According to r2SCAN+rVV10, substitutional Mn on the W site next to Se vacancy in freestanding 2H-WSe₂ monolayer (remark: a lower bound, as the guest's own compounds aren't counted; not checked against measurements) has a formation energy when neutral (W-rich, with Mn from α-Mn) of 2.54 eV and a formation energy when neutral (Se-rich, with Mn from α-Mn) of 1.72 eV.

At the LC-ωPBE-D3(BJ)/SMD//B3LYP-D4 level, the aqueous cleavage of the Si-O bond of Si(OH)2(O⁻)-OSiH3 (a cluster model of SiO2 in an alkali) by F⁻ (plus 3 explicit H2O, etchant conc. 1 M, proceeding associatively) (remark: this method missed its lab check; continuum solvation is poor at so high a charge) shows a Gibbs energy of the reactant complex relative to the separated reactants (25 °C) of 18.6 kJ/mol, a Gibbs energy of the first transition state relative to the separated reactants (Si-F forms, 25 °C) of 62.7 kJ/mol, a Gibbs energy of the intermediate relative to the separated reactants (adduct, 25 °C) of 52.5 kJ/mol, a Gibbs energy of the second transition state relative to the separated reactants (Si-O breaks, 25 °C) of 63.7 kJ/mol and a Gibbs energy of the product complex relative to the separated reactants (25 °C) of 33.9 kJ/mol.

According to optB88-vdW//rev-vdW-DF2, the reaction Ru(CH2CHCH2)2(cod)(g) + 14 O2(g) → Ru(s) + 14 CO2(g) + 11 H2(g) (cod: 1,5-cyclooctadiene) (remark: this method missed its lab check, putting depositions too far uphill) has an electronic reaction energy of -55.07 eV, a reaction free energy with each gas at 1 bar (200 °C) of -62.53 eV, a reaction free energy with each gas at 1 bar (300 °C) of -63.74 eV and a reaction free energy with each gas at 1 bar (400 °C) of -64.99 eV.

According to RPBE-D3(0) on r2SCAN+rVV10 geometries, one S atom on free-standing monolayer h-BN with a single N vacancy (the relaxed defect's two sides differ, and one is called the upper, where it lands from below) has a net spin moment of 1 μB.